Simulation summary

We ran HSE06@PBE on the (1 1 0) face of ordered Ge$_{0.5}$Si$_{0.5}$O$_{2}$ in #20 (15.0 Å thick film) and found that its electron affinity χ is 3.53 eV.